{"compound": "Cu2ZnSnS4", "space_group": "Pmn21", "method": "r2SCAN+rVV10", "Wulff shape flatness": 1.5, "Wulff area ratio A_{hkl}/A_total for the dominant form [%]": 42, "area-averaged γ of the equilibrium crystal shape (ECS) [J/m²]": 0.559}
{"compound": "rhombohedral BaTiO3", "method": "DFT (r2SCAN)", "Wulff shape flatness": 1}
{"compound": "La3AsO6", "space_group": "Cmc2_1", "method": "DFT (r2SCAN)", "Wulff shape flatness": 1.03}
{"compound": "orthorhombic LiGaS2", "method": "r2SCAN+rVV10", "Wulff shape flatness": 1.14, "Wulff area ratio A_{hkl}/A_total for the dominant form [%]": 25, "area-averaged γ of the equilibrium crystal shape (ECS) [J/m²]": 0.71}
{"compound": "Cu2ZnGeTeS3", "space_group": "Cm", "method": "r2SCAN+rVV10", "Wulff shape flatness": 1.047}
{"compound": "Ag4HgGe2S7", "space_group": "Cc", "method": "r2SCAN+rVV10", "Wulff shape flatness": 1.124}
{"compound": "HgGa4As4S", "space_group": "R3m", "method": "r2SCAN+rVV10", "Wulff shape flatness": 1}
{"compound": "HgGa4Sb4Te", "space_group": "R3m", "method": "r2SCAN+rVV10", "Wulff shape flatness": 1, "area-averaged γ of the equilibrium crystal shape (ECS) [J/m²]": 0.59}
{"compound": "ZnInAsTe", "space_group": "R3m", "method": "r2SCAN+rVV10", "Wulff shape flatness": 1, "area-averaged γ of the equilibrium crystal shape (ECS) [J/m²]": 0.577, "equilibrium crystal shape (ECS) sphericity Ψ": 0.91}
{"compound": "CuCd4Se5", "space_group": "I-4m2", "method": "r2SCAN+rVV10", "Wulff shape flatness": 1, "area-averaged γ of the equilibrium crystal shape (ECS) [J/m²]": 0.503}
{"compound": "wurtz-stannite Cu2MgSiS4", "method": "r2SCAN+rVV10", "Wulff shape flatness": 1.48, "Wulff area ratio A_{hkl}/A_total for the dominant form [%]": 32, "area-averaged γ of the equilibrium crystal shape (ECS) [J/m²]": 0.571, "formation energy at a particle size of 5 nm [eV/atom]": -0.753}
{"compound": "GaAlAsP", "space_group": "R3m", "method": "r2SCAN+rVV10", "Wulff shape flatness": 1, "area-averaged γ of the equilibrium crystal shape (ECS) [J/m²]": 1.01}
{"compound": "Cu2SiS3", "space_group": "Imm2", "method": "r2SCAN+rVV10", "Wulff shape flatness": 1.12, "Wulff area ratio A_{hkl}/A_total for the dominant form [%]": 29, "area-averaged γ of the equilibrium crystal shape (ECS) [J/m²]": 0.561}
{"compound": "Ca3ScCrO6", "space_group": "R-3c", "method": "DFT (r2SCAN)", "Wulff shape flatness": 1, "Wulff area ratio A_{hkl}/A_total for the dominant form [%]": 53, "area-averaged γ of the equilibrium crystal shape (ECS) [J/m²]": 1.279}